crystal; symmetry; functional; remark; E_form [eV atom⁻¹]
Ta2VMn2Co; Cmcm; GAM; -; -0.02
Fe3Ga2SiGe3; Cmcm; r2SCAN meta-GGA; -; 0.08
ZnCdAc4O8; Cmmm; DFT (PBEsol); doubtful: it relaxed to a cell whose proportions differ from the given one's by over 8%; -2.69
RuSn2; I4/mcm; r2SCAN meta-GGA; -; -0.09
Sr2Al3; Cmcm; SG4; -; -0.15
HfZrPd2Ge2; Pmn21; PET-OMat-S+D3(BJ) (machine-learned potential); -; -0.92
Zr2Ni2Au; P4/mbm; vdW-DF-cx; doubtful: it includes the strain energy of another functional's geometry; -0.59
ScZr2Al; P4/mmm; WC; doubtful: it includes the strain energy of another functional's geometry; -0.29
triclinic BiNbO4; -; r2SCAN+D3(BJ)-ATM; -; -2.32
PdRhSe3; R-3; r2SCAN+SOC; doubtful: it includes the strain energy of another functional's geometry; -0.38
W2S2SeTe; Cm; PET-OMat-S+D3(BJ) (machine-learned potential); -; -0.61
YLu3Cu4C4; I-42m; LDA+SOC; doubtful: it includes the strain energy of another functional's geometry; -0.19
ordered Cd0.8Hg0.2S; Imm2; r2SCAN meta-GGA; -; -0.67
RhPtCu2; R3m; r2SCAN meta-GGA; -; -0.04
PtSbAs; P21/c; DFT (PBEsol); -; -0.47
InSbS; C2/m; PET-OMat-S+D3(BJ) (machine-learned potential); -; -0.35